BLYP predicts that Mo on the Mn site in MnAu₃Al₂ in C2/m (on 1 of 6 sublattice sites) (remark: not the ground state; doubtful) has a density of states N(E) averaged over approximately EF ± 0.4 eV of 0.389 states/eV per atom, a spin polarization P close to the Fermi level of -9.67 %, a total spin magnetic moment of the cell of 17.39 Bohr magnetons and a largest on-site spin moment of 3.856 Bohr magnetons.
r²SCAN+rVV10 gives hexagonal ZrP in P63/mmc a density of states N(E) averaged over approximately EF ± 0.4 eV of 0.300 states/eV per atom.
PBEsol gives a neutral In vacancy in BaPt4In in F-43m (24-atom cell) a density of states N(E) averaged over approximately EF ± 0.4 eV of 0.429 states/eV per atom.
r²SCAN+SOC predicts that a neutral vanadium vacancy in Nb₄VC₂N₃ in Amm2 (50 atoms/cell) has a density of states N(E) averaged over approximately EF ± 0.4 eV of 0.442 states/eV per atom.
TM predicts that CaGaAl₂ in Pnma has a density of states N(E) averaged over approximately EF ± 0.4 eV of 0.339 states/eV per atom.
HSE06 predicts that Ga substituting for Al (site 1 of 2) in Cu3Al in P3m1 (12.5% Ga) (remark: doubtful: the k-mesh, or the interpolation on it, may be too coarse) has a density of states N(E) averaged over approximately EF ± 0.4 eV of 0.227 states/eV per atom.
r2SCAN predicts that ZrSc2RhCu2Al3 in Amm2 has a density of states N(E) averaged over approximately EF ± 0.4 eV of 0.623 states/eV per atom and an energy relative to the composition-weighted average of Zr₃RhCu₂Al₃ and Sc₃RhCu₂Al₃ in their P6̄2m forms of 12.75 meV atom⁻¹.
LDA gives Sr₃PtPd₈ in C2/m a density of states N(E) averaged over approximately EF ± 0.4 eV of 0.642 states/eV per atom.
HSE06 predicts that Ir₃Zn in I4/mmm has a density of states N(E) averaged over approximately EF ± 0.4 eV of 0.427 states/eV per atom.
rSCAN gives a neutral Ni vacancy in NiPS in Pca2₁ (24 atoms/cell) a density of states N(E) averaged over approximately EF ± 0.4 eV of 0.446 states/eV per atom.
r²SCAN+SOC predicts that Y on the La site (next to 3 S and 3 Se) in La₈AsSe₄S₃ in R3̄m (on 1 of 16 sublattice sites) has a density of states N(E) averaged over approximately EF ± 0.4 eV of 0.493 states/eV per atom.
SCAN predicts that BaIrPtS4O2 in C2 has a density of states N(E) averaged over approximately EF ± 0.4 eV of 0.639 states/eV per atom.
r²SCAN+SOC gives InGaAl2Sb4 in P-42m a density of states N(E) averaged over approximately EF ± 0.4 eV of 0.367 states/eV per atom.
BEEF-vdW gives a neutral Pt vacancy (site 1 of 4) in Mn2Pt9Pd in P4/mmm (48-atom cell) a density of states N(E) averaged over approximately EF ± 0.4 eV of 1.049 states/eV per atom, a spin polarization P close to the Fermi level of 12.25 % and a largest on-site spin moment of 3.853 Bohr magnetons.
r²SCAN+rVV10 gives a neutral Ge antisite on the Te site (site 2 of 2) in La₆GeBi₂Te₃ in C2/m (36 atoms/cell) a density of states N(E) averaged over approximately EF ± 0.4 eV of 0.321 states/eV per atom.
LDA predicts that Zr4GaC2P in P-6m2 has a density of states N(E) averaged over approximately EF ± 0.4 eV of 0.435 states/eV per atom.
HSE06 gives Hf on the Ta site (site 1 of 4) in Ti₃Ta₄SiC₄ in P3m1 (on 1 of 16 sublattice sites) a density of states N(E) averaged over approximately EF ± 0.4 eV of 0.326 states/eV per atom.
r2SCAN predicts that a neutral Cu vacancy in Sc4PdCu2Ga in R-3m (32-atom cell) has a density of states N(E) averaged over approximately EF ± 0.4 eV of 0.683 states/eV per atom.
r2SCAN predicts that a neutral Cu vacancy in LaCu2GaGe in I4mm (25-atom cell) has a density of states N(E) averaged over approximately EF ± 0.4 eV of 0.401 states/eV per atom.
HSE06 predicts that Y on the Zr site in Zr₆GaBi in Pm3̄ (on 1 of 24 sublattice sites) has a density of states N(E) averaged over approximately EF ± 0.4 eV of 0.934 states/eV per atom.
PBEsol gives Bi on the Sb site (4-fold site) in Y₂Ni₄GeSb₃ in P4̄m2 (on 1 of 12 sublattice sites) a density of states N(E) averaged over approximately EF ± 0.4 eV of 0.485 states/eV per atom.
rVV10 gives Hf2ZrNbN4 in R-3m (remark: doubtful) a density of states N(E) averaged over approximately EF ± 0.4 eV of 0.353 states/eV per atom.
r2SCAN predicts that In substituting for Bi in Ba3ScBi2O9 in P-3m1 (1 in 4) (remark: doubtful: the average over energy may be far from the value at the Fermi level itself, and can even change the other way) has a density of states N(E) averaged over approximately EF ± 0.4 eV of 0.140 states/eV per atom.
PBEsol gives a neutral C antisite on the Si site (site 1 of 7) in Ge₃Si₇C₂ in P3m1 (48 atoms/cell) a density of states N(E) averaged over approximately EF ± 0.4 eV of 0.120 states/eV per atom.